DFT results

MgCuP (space group P63mc), (10-10) surface, 10.2 Å film by DFT-LDA (remark: doubtful: it includes the strain energy of another functional's geometry) -> surface energy 1.14 J/m²
tetragonal Ti2Ru3Ni2Al3 (space group P4mm), neutral missing titanium atom (VTi) (next to 1 Al, 8 Ru and 5 Ti), 40-site supercell by SG4 -> density of states within about 0.4 eV of the Fermi level 0.468 states/eV per atom
tetragonal HfTiMoCu (space group P4mm) by MACE-MPA-0 (machine-learned potential) -> lowest optical phonon at the zone centre (negative if imaginary) 83.47 cm⁻¹
Cs3K2AuAs2, thin film exposing the (11-20) face, ≈9-Å-thick layer with the outermost Au substituted by Cu, indices in the ordered crystal's lattice basis by HSE06 hybrid DFT -> theoretical band gap 0.54 eV